{"formula": "gaseous SiMeBr3", "case": "name: tribromo(methyl)silane", "xc": "PBE0-D3(BJ)//ωB97X-D3(BJ)", "remark": "not checked against measurements", "vertical ionization energy [eV]": 10.12, "adiabatic ionization energy [eV]": 9.86, "adiabatic electron affinity [eV]": 0.85, "anion vertical detachment energy [eV]": 2.60}
{"formula": "gaseous InMe2(NMe3)", "case": "name: dimethyl(trimethylamine)indium", "xc": "r²SCAN-D4//ωB97X-D3(BJ)", "remark": "not checked against measurements", "vertical ionization energy [eV]": 5.93, "adiabatic ionization energy [eV]": 5.00, "vertical electron affinity [eV]": 0.22, "adiabatic electron affinity [eV]": 0.77, "anion vertical detachment energy [eV]": 1.11}
{"formula": "gaseous MeN=CH2", "case": "name: N-methylmethanimine", "xc": "CCSD(T)//ωB97X-D3(BJ)", "vertical ionization energy [eV]": 9.95, "adiabatic ionization energy [eV]": 9.09}
{"formula": "gaseous InMe(O2CH)", "case": "name: (formato)(methyl)indium", "xc": "CCSD(T)//ωB97X-D3(BJ)", "remark": "not checked against measurements", "vertical ionization energy [eV]": 7.81, "adiabatic ionization energy [eV]": 6.76, "vertical electron affinity [eV]": 1.46, "adiabatic electron affinity [eV]": 1.93, "anion vertical detachment energy [eV]": 2.40}
{"formula": "gaseous ZnEt(SMe)", "case": "name: ethyl(methanethiolato)zinc", "xc": "PBE0-D3(BJ)//ωB97X-D3(BJ)", "remark": "not checked against measurements", "vertical ionization energy [eV]": 8.54, "adiabatic ionization energy [eV]": 8.34, "adiabatic electron affinity [eV]": 0.04, "anion vertical detachment energy [eV]": 0.97}
{"formula": "gaseous NHCl", "case": "name: chlorohydridonitrogen", "xc": "PBE0-D3(BJ)//ωB97X-D3(BJ)", "remark": "not checked against measurements", "vertical ionization energy [eV]": 10.86, "vertical electron affinity [eV]": 0.91, "adiabatic electron affinity [eV]": 1.06, "anion vertical detachment energy [eV]": 1.24}
{"formula": "gaseous Co(CO)2(NO)", "case": "name: dicarbonyl(nitrosyl)cobalt", "xc": "CCSD(T)//ωB97X-D3(BJ)", "remark": "not a one-electron transition, so may not be a spectrum's first strong band", "vertical ionization energy [eV]": 7.91}
{"formula": "gaseous SnCl2(OEt)", "case": "name: dichloro(ethoxo)tin", "xc": "ωB97M-V//ωB97X-D3(BJ)", "remark": "not checked against measurements", "vertical ionization energy [eV]": 9.14, "vertical electron affinity [eV]": 2.92, "adiabatic electron affinity [eV]": 3.82, "anion vertical detachment energy [eV]": 4.42}
{"formula": "gaseous SeH(vinyl)", "case": "name: hydrido(vinyl)selenium", "xc": "B2GP-PLYP-D3(BJ)//ωB97X-D3(BJ)", "remark": "not checked against measurements", "vertical ionization energy [eV]": 8.60, "adiabatic ionization energy [eV]": 8.52}
{"formula": "gaseous BCl3(PH3)", "case": "name: trichloro(phosphine)boron", "xc": "ωB97M-V//ωB97X-D3(BJ)", "remark": "not checked against measurements", "vertical ionization energy [eV]": 10.44, "adiabatic electron affinity [eV]": 0.57, "anion vertical detachment energy [eV]": 1.90}
{"formula": "gaseous InMeEt", "case": "name: ethyl(methyl)indium", "xc": "B2GP-PLYP-D3(BJ)//ωB97X-D3(BJ)", "remark": "not checked against measurements", "vertical ionization energy [eV]": 6.64, "adiabatic ionization energy [eV]": 5.71, "vertical electron affinity [eV]": 0.79, "adiabatic electron affinity [eV]": 1.24, "anion vertical detachment energy [eV]": 1.46}
{"formula": "gaseous Ru(allyl)Cl(CO)2", "case": "name: (allyl)dicarbonylchlororuthenium", "xc": "ωB97M-V//ωB97X-D3(BJ)", "remark": "not checked against measurements", "vertical ionization energy [eV]": 8.85, "adiabatic ionization energy [eV]": 8.17, "vertical electron affinity [eV]": 1.53, "adiabatic electron affinity [eV]": 1.96, "anion vertical detachment energy [eV]": 2.42}